- C diffusion along the Σ3(111)[1-10] symmetric tilt GB in bcc W: DFT (r2SCAN) (remark: this method missed its lab check) substitutional C energy relative to the most stable C site there 2.05 eV, energy penalty for interstitial occupancy by C relative to its most stable state there 0.00 eV
- amorphous GaZnO_x (Ga/Zn = 1/2), Ga atom (bonded to 4 O at 1.83 to 1.86 Å) (the 3rd highest in coupling of 3 such), defect-free, quenched sample 4: r2SCAN with semicore states (remark: such values missed their lab check; a learned potential made the glass) ⁷¹Ga quadrupole coupling constant (C_Q) -7.9 MHz